Compound; Symmetry; System; Functional; Lowest zone-center optical phonon frequency (negative if imaginary) [cm-1]
Cu₂AgSn; Fm-3m; -; PBEsol; 120.8
LiInTe₂ (lithium indium telluride); P3m1; (0001) biaxial strain, ε = +1.5%; PW91; 29.95
rutile SnO2; P42/mnm; -0.75% biaxial strain in the (110) plane; LDA; -33.99
B11 ZrAg; -; (100) biaxial strain, ε = -1%; r2SCAN; 124.9